DFT results

| Compound | Symmetry | Case | Theory | Result |
|---|---|---|---|---|
| Cs2TiSnW2O8(AsO4)2 | P1 | - | r2SCAN | net spin moment 0.00 μB per atom |
| Zr4Si7 | P-4m2 | (116) surface | r2SCAN | surface formation energy 1.67 J m-2 |